formula	space group	system	functional	remark	surface energy [J/m2]
Rh3MnHf4	P4/mmm	(110) face, 11.4-Å-thick slab	PBEsol	-	1.98
AlTiTaO6	P42nm	(100) surface, 6.9 Å film	SevenNet-0 (machine-learned potential)	-	0.92
In3AgAu6	P21/m	(010) face, 4.6-Å-thick slab	PBEsol	-	0.82
Al4Cr	I4/m	(100) face, 9.7-Å-thick slab	r2SCAN	doubtful	1.50
SnCu2S3	Imm2	(010) face, 11.4-Å-thick slab	SevenNet-l3i5 (machine-learned potential)	-	0.22
NbHf4N4	I4/m	(001) face, 9.1-Å-thick slab	r2SCAN+rVV10	doubtful: it includes the strain energy of another functional's geometry	2.05
corundum-type In2O3	R-3c	(0001) face, 9.7-Å-thick slab	r2SCAN	-	1.36
Bi2Mg6N	Fm-3m	(111) face, 15.6-Å-thick slab	MACE-MPA-0 (machine-learned potential)	-	0.37